{"formula": "Pt3S4TeSe", "sg": "No. 8", "xc": "r2SCAN+D3(BJ)", "remark": "doubtful: the gap is so narrow that the bands may be inverted", "directionally averaged hole effective mass (harmonic mean) [m0]": 0.351}
{"formula": "ZnSnO3", "sg": "No. 38", "xc": "PBEsol", "remark": "doubtful", "directionally averaged hole effective mass (harmonic mean) [m0]": 1.426}
{"formula": "GeC2O4", "sg": "No. 15", "xc": "rVV10", "directionally averaged hole effective mass (harmonic mean) [m0]": 1.515, "Voigt–Reuss–Hill shear modulus [GPa]": 8.84, "E_VRH [GPa]": 22.63, "ν (Hill average)": 0.280}
{"formula": "CsKCa2P2", "sg": "No. 99", "xc": "TASK", "directionally averaged hole effective mass (harmonic mean) [m0]": 0.994}
{"formula": "BaIn2Se4", "sg": "No. 97", "xc": "r2SCAN", "directionally averaged hole effective mass (harmonic mean) [m0]": 0.949, "maximum zone-centre phonon frequency ω_max of the modelled cell [cm⁻¹]": 240.9}
{"formula": "Ca3Nb2O8", "sg": "No. 12", "xc": "vdW-DF-C09", "remark": "doubtful: it relaxed to a cell whose proportions differ from the given one's by over 8%", "directionally averaged hole effective mass (harmonic mean) [m0]": 2.005}
{"formula": "Ca4Mg2Sb3As", "sg": "No. 8", "xc": "LAK", "directionally averaged hole effective mass (harmonic mean) [m0]": 0.414}
{"formula": "LiZnSbO4", "sg": "I-4", "xc": "PBEsol+U", "remark": "doubtful", "directionally averaged hole effective mass (harmonic mean) [m0]": 4.621}
{"formula": "Al3P2As", "sg": "P3m1", "xc": "MGGAC", "directionally averaged hole effective mass (harmonic mean) [m0]": 0.394}
{"formula": "Al3PAsSb", "sg": "No. 156", "xc": "r2SCAN+SOC", "directionally averaged hole effective mass (harmonic mean) [m0]": 0.250}
{"formula": "Ba3PCl3", "sg": "No. 221", "xc": "PBEsol+D3(BJ)+SOC", "directionally averaged hole effective mass (harmonic mean) [m0]": 0.334}
{"formula": "NaAlH4", "sg": "No. 63", "xc": "GAM", "remark": "doubtful", "directionally averaged hole effective mass (harmonic mean) [m0]": 1.687}
{"formula": "BaSrH3Br", "sg": "No. 12", "xc": "PBEsol", "directionally averaged hole effective mass (harmonic mean) [m0]": 0.311, "Voigt–Reuss–Hill shear modulus [GPa]": 20.90, "E_VRH [GPa]": 52.51, "maximum zone-centre phonon frequency ω_max of the modelled cell [cm⁻¹]": 992.9, "mixing enthalpy with respect to P-3m1 Ba2H3Br and P-3m1 Sr2H3Br [meV atom⁻¹]": 5.354, "ν (Hill average)": 0.256}
{"formula": "CsRbTeF6", "sg": "No. 143", "xc": "r2SCAN", "remark": "doubtful", "directionally averaged hole effective mass (harmonic mean) [m0]": 7.014}
{"formula": "LiScBr4", "sg": "No. 10", "xc": "r2SCAN", "remark": "doubtful", "directionally averaged hole effective mass (harmonic mean) [m0]": 1.321}
{"formula": "Sr2CaSnTe4", "sg": "No. 10", "xc": "mTASK", "directionally averaged hole effective mass (harmonic mean) [m0]": 0.731}
{"formula": "ScIn2YN4", "sg": "No. 12", "xc": "mBJ", "remark": "doubtful", "directionally averaged hole effective mass (harmonic mean) [m0]": 0.504}
{"formula": "AgCuZnSiTe4", "sg": "No. 82", "xc": "LDA", "directionally averaged hole effective mass (harmonic mean) [m0]": 0.152}
{"formula": "BaB2SiS6", "sg": "No. 1", "xc": "PBEsol", "remark": "doubtful", "directionally averaged hole effective mass (harmonic mean) [m0]": 1.784}
{"formula": "TeSe5", "sg": "C2", "xc": "LDA", "remark": "doubtful: the gap is so narrow that the bands may be inverted", "directionally averaged hole effective mass (harmonic mean) [m0]": 0.157}
{"formula": "RbCuS", "sg": "No. 194", "xc": "LDA", "directionally averaged hole effective mass (harmonic mean) [m0]": 0.236, "Voigt–Reuss–Hill shear modulus [GPa]": 30.59, "E_VRH [GPa]": 77.06, "C11 [GPa]": 124.2, "C12 [GPa]": 49.52}
{"formula": "Ba2Bi2S5", "sg": "No. 12", "xc": "PBEsol", "remark": "doubtful", "directionally averaged hole effective mass (harmonic mean) [m0]": 0.376}
{"formula": "RbZnScBr6", "sg": "No. 149", "xc": "r2SCAN", "remark": "doubtful", "directionally averaged hole effective mass (harmonic mean) [m0]": 2.076}
{"formula": "CdAl4As4Te", "sg": "No. 160", "xc": "LAK", "directionally averaged hole effective mass (harmonic mean) [m0]": 0.416}
{"formula": "Sr5CdO6", "sg": "No. 12", "xc": "mBEEF", "remark": "doubtful", "directionally averaged hole effective mass (harmonic mean) [m0]": 2.459}
{"formula": "Sn2PtSe6", "sg": "No. 162", "xc": "LDA", "directionally averaged hole effective mass (harmonic mean) [m0]": 0.145, "Voigt–Reuss–Hill shear modulus [GPa]": 19.77, "E_VRH [GPa]": 50.45, "C11 [GPa]": 124.8, "C12 [GPa]": 34.78}
{"formula": "ZnLi2SiS4", "sg": "No. 31", "xc": "LDA+U", "remark": "doubtful", "directionally averaged hole effective mass (harmonic mean) [m0]": 1.264}
{"formula": "Li9NTe3", "sg": "No. 221", "xc": "TASK", "directionally averaged hole effective mass (harmonic mean) [m0]": 0.656}
{"formula": "PbAl2S4", "sg": "No. 97", "xc": "PBEsol", "directionally averaged hole effective mass (harmonic mean) [m0]": 1.035, "Voigt–Reuss–Hill shear modulus [GPa]": 24.65, "E_VRH [GPa]": 62.37, "C11 [GPa]": 64.18, "C12 [GPa]": 30.07}
{"formula": "Tl2NaIrF6", "sg": "No. 225", "xc": "MN15-L", "remark": "doubtful", "directionally averaged hole effective mass (harmonic mean) [m0]": 7.478}
{"formula": "LiHBrI", "sg": "No. 6", "xc": "r2SCAN", "remark": "doubtful", "directionally averaged hole effective mass (harmonic mean) [m0]": 0.709}
{"formula": "HgGaF4", "sg": "No. 2", "xc": "HSE06+D3(BJ)", "remark": "doubtful", "directionally averaged hole effective mass (harmonic mean) [m0]": 1.108}